formula  case  method  remark  mean M–(μ_2-O) bond distance on the face with negative bound charge [Å]  mean atoms-in-molecules (AIM) charge per O atom bonded to 2 cations at the negative (P−) polar face [e]  mean M–(μ_3-O) bond distance on the face with negative bound charge [Å]  mean atoms-in-molecules (AIM) charge per O atom bonded to 3 cations at the negative (P−) polar face [e]
a free-standing (101) film of 16 cation layers cut from polar orthorhombic (Pca21) Hf0.5Zr0.5O2  polar axis c, Hf and Zr in alternate planes, bare  r2SCAN+rVV10  not checked against measurements; it may have no barrier to the lower form; only metastable  1.99  -1.24  2.14  -1.31